Relaxed structures from a DFT study of the gas-phase protolysis SiH2I2 + H2O2 → SiH2IOOH + HI

They can include metastable forms and fragments. Learned potentials proposed many of the starting structures.

A free molecule (3 H, 1 I, 2 O and 1 Si atoms, singlet), relaxed in ωB97X-D3(BJ):
7
pbc="F F F"
O 0.155 0.898 1.468
H 0.892 0.436 1.899
O -0.613 -0.212 0.969
Si -0.385 -0.203 -0.685
H -0.67 1.124 -1.261
H -1.284 -1.267 -1.173
I 1.904 -0.775 -1.218
